DFT results

| Formula | Symmetry | Functional | Result |
|---|---|---|---|
| Ra₃Ti₃O₈ | P1̄ | r2SCAN+U | hole effective mass at 10° from the b axis 0.69 mₑ; mh* (10° from c*) 5.3 mₑ; m* of holes at 13° from the normal to (100) 10 mₑ |
| Ta₃Br₇ | Cmce | r2SCAN+rVV10 | b-axis hole effective mass 7.6 mₑ; hole effective mass along the a axis 9.3 mₑ; hole effective mass along c 13 mₑ |
| Sr₃CaH₄Br₄ | P4mm | r2SCAN+rVV10 | ab-plane hole mass 1.9 mₑ; hole effective mass along c 0.47 mₑ |
| ZrCl₂ | P1̄ | r2SCAN+rVV10 | hole effective mass along a direction 14° from [011̄] 2.2 mₑ; hole effective mass along a direction 13° from [011] 2.6 mₑ; mh* normal to the bc plane 40 mₑ |
| Ag₅BiS₄ | Immm | r2SCAN meta-GGA | hole effective mass along the a axis 0.21 mₑ; b-axis hole effective mass 0.26 mₑ; hole effective mass along c 18 mₑ |
| Ca₂TeAt₂ | P3̄m1 | r2SCAN+rVV10 | ab-plane hole mass 0.94 mₑ; hole effective mass along c 1.0 mₑ |
| La₂W₃O₁₂ | C2/c | r2SCAN meta-GGA | effective mass of holes at 9° to the a-axis 3.6 mₑ; mh* (9° from c*) 5.1 mₑ; b-axis hole effective mass 14 mₑ |
| KBi(SO₄)₂ | R32 | r2SCAN meta-GGA | ab-plane hole mass 6.8 mₑ; hole effective mass along c 5.0 mₑ |